Compound, Space group, Theory, avg. Bader vol. (Rb) [Å^3], avg. Bader vol. (Y) [Å^3], avg. Bader vol. (Se) [Å^3], avg. Bader vol. (S) [Å^3]
RbYSeS, #186, r2SCAN+rVV10, 27.7, 15.0, 37.2, 34.0